Simulation summary

Q: What does LDA give for HfZr<sub>2</sub>As<sub>4</sub> [I-42d]?
A: The DOS near E<sub>F</sub> (about ±0.4 eV) is 0.258 states/eV per atom.

Task: estimate the HSE06 result for PtAgBi<sub>2</sub> [P-3m1].
Answer: DOS near E<sub>F</sub> (about ±0.4 eV) 0.302 states/eV per atom

Q: What does rMS-RPBEl give for PdPtZn<sub>10</sub> [C2/m]?
A: The DOS near E<sub>F</sub> (about ±0.4 eV) is 0.240 states/eV per atom.

Task: estimate the r²SCAN result for In<sub>4</sub>Sb<sub>3</sub>As [Pm-3m].
Answer: DOS near E<sub>F</sub> (about ±0.4 eV) 0.543 states/eV per atom and frequency of the highest optical mode at Γ in the computed cell 142.8 cm-1

Task: estimate the HSE06 result for HfZrB<sub>2</sub> [Amm2].
Answer: DOS near E<sub>F</sub> (about ±0.4 eV) 0.411 states/eV per atom, frequency of the highest optical mode at Γ in the computed cell 616.7 cm-1 and excess enthalpy over a mechanical mixture of Cmcm HfB and Cmcm ZrB 0.935 meV atom⁻¹

Task: estimate the GGA-PBEsol result for LaC<sub>2</sub> (lanthanum dicarbide) [Fmmm].
Answer: DOS near E<sub>F</sub> (about ±0.4 eV) 0.338 states/eV per atom and frequency of the highest optical mode at Γ in the computed cell 1653 cm-1

Q: What does r²SCAN give for Sn4Pb [I4/m] (remark: doubtful)?
A: The DOS near E<sub>F</sub> (about ±0.4 eV) is 0.442 states/eV per atom.

Q: What does MS2 give for NiAlIn [F-43m] (remark: doubtful)?
A: The DOS near E<sub>F</sub> (about ±0.4 eV) is 0.399 states/eV per atom.

Q: What does PBEsol+D3(BJ)+SOC give for LiSe3S5 [P1]?
A: The DOS near E<sub>F</sub> (about ±0.4 eV) is 0.277 states/eV per atom.

Q: What does vdW-DF3-opt2 give for Mg<sub>3</sub>Y<sub>6</sub>Cu<sub>2</sub>Ni [Cmmm] (+0.5% (010) biaxial strain)?
A: The DOS near E<sub>F</sub> (about ±0.4 eV) is 0.863 states/eV per atom.

Q: What does GGA-PBEsol give for Ta6Mn4CoPd [I4/mmm]?
A: The DOS near E<sub>F</sub> (about ±0.4 eV) is 0.738 states/eV per atom, the spin polarization P close to the Fermi level is 1.46 %, the G<sub>Hill</sub> is 68.50 GPa, the Hill Young's modulus E<sub>H</sub> is 187.9 GPa, the elastic constant C<sub>11</sub> is 315.4 GPa and the elastic constant C<sub>12</sub> is 190.9 GPa.

Task: estimate the WC result for Pt<sub>4</sub>SiGe [Imma].
Answer: DOS near E<sub>F</sub> (about ±0.4 eV) 0.246 states/eV per atom

Task: estimate the vdW-DF3-opt1 result for Zr<sub>2</sub>PSe<sub>2</sub> [C2/m].
Answer: DOS near E<sub>F</sub> (about ±0.4 eV) 0.332 states/eV per atom

Task: estimate the r2SCAN+rVV10 result for Cd9InSb2 [P-3m1].
Answer: DOS near E<sub>F</sub> (about ±0.4 eV) 0.313 states/eV per atom

Task: estimate the r²SCAN result for BaSrAu<sub>4</sub>Ag<sub>2</sub>Zn<sub>4</sub> [C2/m].
Answer: DOS near E<sub>F</sub> (about ±0.4 eV) 0.354 states/eV per atom

Task: estimate the HISS result for Sc<sub>2</sub>Pt<sub>2</sub>Ni<sub>2</sub>ZnIn [P-4m2].
Answer: DOS near E<sub>F</sub> (about ±0.4 eV) 0.420 states/eV per atom and frequency of the highest optical mode at Γ in the computed cell 284.7 cm-1

Q: What does WC give for WNb<sub>2</sub>Al<sub>9</sub> [Fmmm]?
A: The DOS near E<sub>F</sub> (about ±0.4 eV) is 0.345 states/eV per atom.

Task: estimate the HSE06 result for Ti<sub>4</sub>WMo<sub>3</sub>C<sub>4</sub> [R3m].
Answer: DOS near E<sub>F</sub> (about ±0.4 eV) 0.480 states/eV per atom

Task: estimate the r²SCAN result for TiV<sub>3</sub>Rh<sub>2</sub>Pt<sub>2</sub> [Fmmm].
Answer: DOS near E<sub>F</sub> (about ±0.4 eV) 0.946 states/eV per atom, frequency of the highest optical mode at Γ in the computed cell 304.9 cm-1 and excess enthalpy over a mechanical mixture of P4/mmm V<sub>2</sub>RhPt and P4/mmm Ti<sub>2</sub>RhPt 18.51 meV atom⁻¹

Q: What does AM05 give for La<sub>5</sub>YAu<sub>4</sub>Cd<sub>2</sub> [I4mm]?
A: The DOS near E<sub>F</sub> (about ±0.4 eV) is 0.964 states/eV per atom.

Task: estimate the HSE06 result for MnCoNi2Te8 [C2/m] (remark: not the ground state).
Answer: DOS near E<sub>F</sub> (about ±0.4 eV) 0.313 states/eV per atom, spin polarization P close to the Fermi level 37.88 % and largest on-site spin moment 3.897 μB

Q: What does GGA-PBEsol give for Lu2CuO4 [Cmce]?
A: The DOS near E<sub>F</sub> (about ±0.4 eV) is 0.160 states/eV per atom.

Task: estimate the LAK result for Hf<sub>3</sub>P<sub>4</sub> [I-43d].
Answer: DOS near E<sub>F</sub> (about ±0.4 eV) 0.132 states/eV per atom

Task: estimate the AM05 result for Sr<sub>3</sub>LaO<sub>4</sub> [C2/m].
Answer: DOS near E<sub>F</sub> (about ±0.4 eV) 0.225 states/eV per atom

Task: estimate the HSE06 result for SnS<sub>2</sub> (tin(IV) sulfide) [I4/mcm].
Answer: DOS near E<sub>F</sub> (about ±0.4 eV) 0.031 states/eV per atom

Q: What does HSE12s give for YZrSb [P4/nmm]?
A: The DOS near E<sub>F</sub> (about ±0.4 eV) is 0.685 states/eV per atom.

Task: estimate the r2SCAN+SOC result for LuWO<sub>4</sub> [P2/c].
Answer: DOS near E<sub>F</sub> (about ±0.4 eV) 0.401 states/eV per atom

Q: What does TPSS give for paramontroseite vanadium dioxide [Pnma] (sheared by +5.4% between the [001] and [100] axes)?
A: The DOS near E<sub>F</sub> (about ±0.4 eV) is 0.465 states/eV per atom, the spin polarization P close to the Fermi level is 97.23 % and the largest on-site spin moment is 1.047 μB.

Task: estimate the r²SCAN result for Hf<sub>3</sub>ZrGe<sub>4</sub>Sb<sub>4</sub> [I4mm] (under 1 GPa pressure).
Answer: DOS near E<sub>F</sub> (about ±0.4 eV) 0.319 states/eV per atom

Task: estimate the r²SCAN result for VMoNi<sub>10</sub> [P-1].
Answer: DOS near E<sub>F</sub> (about ±0.4 eV) 1.024 states/eV per atom, frequency of the highest optical mode at Γ in the computed cell 291.7 cm-1 and excess enthalpy over a mechanical mixture of C2/m VNi<sub>5</sub> and C2/m MoNi<sub>5</sub> 0.518 meV atom⁻¹

Task: estimate the r2SCAN+SOC result for Ba<sub>2</sub>PbGe [C2].
Answer: DOS near E<sub>F</sub> (about ±0.4 eV) 0.402 states/eV per atom

Q: What does rVV10 give for Tl<sub>2</sub>O<sub>2</sub>ClI [Pmm2]?
A: The DOS near E<sub>F</sub> (about ±0.4 eV) is 0.206 states/eV per atom.